## Cs$_3$SbS$_4$·H$_2$O (100) in P2$_1$/c, monoclinic, S-terminated, with Cs beneath, from the bulk band edges
r2SCAN+rVV10 results
electron affinity: 2.66 eV

## Ba3CrO5 in I4/mcm, (100) surface, ending in Ba over 2 O, from the bulk band edges
DFT-HSE06 results
remark: The ionisation energy lies outside the usual range, so it may be wrong
electron affinity: -0.86 eV

## KGeON (120) in Pca2$_1$, orthorhombic, terminated by K (out of KGe), with O, N, Ge (out of KGe) and K beneath, from the bulk band edges
DFT-HSE06 results
electron affinity: 0.32 eV

## Ag$_2$GeSeS$_2$ (110) in Cmc2$_1$, orthorhombic, GeSeS-terminated, with Ag beneath, from the bulk band edges
DFT-r2SCAN results
electron affinity: 4.95 eV

## NiCr$_2$Se$_4$ (40$\bar{1}$) in C2/m, monoclinic, Se-terminated, with Cr, Se and Ni beneath, from the bulk band edges
DFT-HSE06 results
electron affinity: 5.06 eV

## TlSbTe$_2$ (10$\bar{1}$1) in R$\bar{3}$m, rhombohedral, terminated by a half layer of Sb, with Te beneath, from the bulk band edges
DFT-HSE06 results
electron affinity: 4.02 eV

## černýite (Cu$_2$CdSnS$_4$), (001) face, terminated by a half layer of Cu, with 2 S beneath, from the bulk band edges
DFT-r2SCAN results
electron affinity: 4.71 eV

## ordered Mg$_{0.2}$Hg$_{0.8}$Te (001) in I$\bar{4}$m2, tetragonal, terminated by a half layer of Hg, with Te, Hg, Te, Hg, Te and Mg beneath, from the bulk band edges
DFT-HSE06 results
electron affinity: 4.70 eV